First-principles data

compound, symmetry, case, theory, remark, result
Fe3Ni4W, "I4/mmm, no. 139", pressure: 8 GPa, r²SCAN, -, net magnetic moment μ 1.07 μ_B/atom
SbPbF7, P-1, -, r2SCAN+rVV10, -, computed smallest direct gap 4.642 eV
In3GaAl2PN5, Cm, -, r²SCAN, -, reflectance (589 nm) 22.13 %; optical constant n at 589 nm 2.767; extinction coefficient at 589 nm 0.149; optical constant n at 193 nm 2.349; extinction coefficient at 193 nm 1.700
Ca3Cu2O5, "Immm, no. 71", +1% (010) biaxial strain, r²SCAN, -, lattice constant a 3.253 Å; b-axis lattice constant 3.787 Å; unit cell dimension c 20.05 Å; density ρ 4.400 g/cm^3; mean NN distance 2.063 Å; shortest center-to-vertex distance in the O coordination polyhedron 1.894 Å
magnesium thioindate, "R-3m, no. 166", -, r2SCAN+rVV10, -, formation energy -1.07 eV per atom
Mg2Pb3S3Se2, "R-3m, no. 166", -, r2SCAN+SOC, -, directional harmonic mean hole mass ⟨1/mh*⟩⁻¹ 0.235 mₑ
CdNi3, "Pmm2, no. 25", -, r²SCAN, doubtful, atomic volume 12.7 Å³ per atom
lead manganese tungstate, "P2_1/c, no. 14", -, HSE06, not the ground state, net magnetic moment μ 0.50 μ_B/atom
Co5W, "Amm2, no. 38", -, PBEsol, -, atomic volume 11.1 Å³ per atom
CaAg2SnSe4, I-42m, -, PBEsol, -, atomic volume 28.4 Å³ per atom
Br3CF3Ge, "C2/m, no. 12", constrained to the CCl3F3Ge lattice, HSE06+D3, -, computed smallest direct gap 4.740 eV; directional harmonic mean hole mass ⟨1/mh*⟩⁻¹ 1.784 mₑ
ClHN2Sr4, "R-3m, no. 166", -, MGGAC, doubtful, directional harmonic mean hole mass ⟨1/mh*⟩⁻¹ 3.335 mₑ